a mean-field microkinetic model on RPBE//rev-vdW-DF2 (worse than guessing on published processes) run on thermal ALD of tungsten films on W(110) from WCl6, with N2H4 as the second reactant, doses: 10 Pa for 2 s then 100 Pa for 10 s, with 5 s purges (remark: this model missed its lab check; saturation is unsure, as dense layers rebuild the surface; no growth of W; that may be false, as this functional puts deposition too far uphill) finished: net W loading per cycle at T = 300 °C = 0.00 atoms/nm²